First-principles data

beta-B2O3 [Cmc2_1], ion: O, by: vacancy, directions: 1
functional: a learned potential (on structures that it relaxed and DFT didn't)
migration barrier for O by vacancies along the easiest path, by a learned potential: 2.55 eV